Simulation summary

compound	case	functional	calculated bandgap [eV]
C15b MgCu₄Sn	biaxial ε_∥ = -2%, (001) plane	DFT-HSE06	0.00